Computed values

[r2SCAN meta-GGA] trigonal ordered Hg0.25Cd0.75Se0.25Te0.75 [P3m1, no. 156]: directional harmonic mean hole mass ⟨1/m_h*⟩⁻¹ = 0.123 m₀
[r2SCAN meta-GGA] La2FeAlO6 [I4/m], -1.5% biaxial strain in the (001) plane (remark: not the ground state): minimum optical phonon frequency ω_min at the Γ point (imaginary modes negative) = -34.38 1/cm
[DD-r2SCANH] B4P2AsSb [Pmm2], at 20 GPa: calculated min. direct gap = 1.361 eV
[HSEsol] Hf2Sn [Cmmm]: minimum optical phonon frequency ω_min at the Γ point (imaginary modes negative) = 91.43 1/cm
[SevenNet-l3i5 (machine-learned potential)] tetragonal Cd2MgS2Te [I-4m2, no. 119]: cell volume per atom = 28.2 Å^3/atom
[HSE06 hybrid DFT] orthorhombic B2Mn2Rh [Cmmm, no. 65]: magnetization M = 1.57 μB per atom
[SevenNet-l3i5 (machine-learned potential)] tetragonal CuTa3W2 [P4/mmm, no. 123]: elastic stiffness constant C44 = 69.28 GPa, Hill-averaged Poisson ratio = 0.385, polycrystalline longitudinal sound velocity = 4.236 km/s, S-wave velocity of the polycrystalline material = 1.829 km/s, Debye temperature Θ_D from the average sound velocity = 242.0 K
[SevenNet-0 (machine-learned potential)] Ga5Al2As4Sb3 [R3m], -0.5% biaxial strain in the (10-10) plane: minimum optical phonon frequency ω_min at the Γ point (imaginary modes negative) = 22.12 1/cm
[DSH] orthorhombic AuIS2 [C2221, no. 20]: calculated E_g = 1.44 eV
[PET-MAD-S 1.6 (machine-learned potential)] monoclinic GeLi2PbS3Se [Cm, no. 8], biaxially strained by -1% in the (010) plane: energy relative to the unstrained structure = 1.073 meV per atom, mean in-plane stress σ_∥ (positive = tensile) = -0.755 GPa
[GGA-PBEsol] NbPd5Zn [P4/mmm] (remark: without LO-TO splitting): highest optical phonon frequency at Γ = 255 1/cm
[PET-OMAD-S (machine-learned potential)] hexagonal AgAl6Au3Sr2 [P-6m2, no. 187]: polycrystalline shear modulus in the Voigt-Reuss-Hill approximation = 43.57 GPa, VRH Young's modulus = 110.8 GPa, maximum zone-centre phonon frequency ω_max of the modelled cell = 361.0 1/cm, mixing energy relative to SrAg2Al3 and SrAu2Al3 in the P6/mmm structure = -1.327 meV per atom, Hill-averaged Poisson ratio = 0.271, polycrystalline longitudinal sound velocity = 4.344 km/s
[GGA-PBEsol] orthorhombic P2SeY3 [Immm, no. 71] (remark: without LO-TO splitting): highest optical phonon frequency at Γ = 304 1/cm
[PET-OMAD-S (machine-learned potential)] rhombohedral GeInTe2 [R-3m, no. 166], biaxially strained by +1.5% in the (0001) plane: energy relative to the unstrained structure = 2.380 meV per atom, mean in-plane stress σ_∥ (positive = tensile) = 0.924 GPa
[BLYP] tetragonal MgMo2Si2 [P4/mbm, no. 127]: electronic DOS in a window of about ±0.2 eV centered on the Fermi energy = 0.219 states/eV per atom
[HSE06 hybrid DFT] trigonal Au3CsSe2 [P-3m1, no. 164]: calculated min. direct gap = 3.310 eV